Computed values

RuCuAl [Imma] | PBEsol | net spin moment: 0.15 Bohr magnetons per atom
rhombohedral bismuth(III) selenide [R$\bar{3}$m], +3% [1$\bar{1}$00] uniaxial strain, lateral dimensions fixed | r2SCAN+D3(BJ) | E(ε) − E(0): 6.541 meV/atom | uniaxial stress (tension positive): 2.399 GPa
TiMoS$_{3}$Se [R3m] | HSE06+D3(BJ) | density of states N(E) averaged over approximately E$_{F}$ ± 0.2 eV: 0.189 states/eV per atom
Ba$_{3}$CaSi$_{2}$O$_{9}$ [P$\bar{3}$m1] | MACE-MPA-0 (machine-learned potential) | C11: 156.7 GPa | C12: 89.04 GPa | C13: 67.69 GPa | C33: 214.4 GPa | C44: 20.45 GPa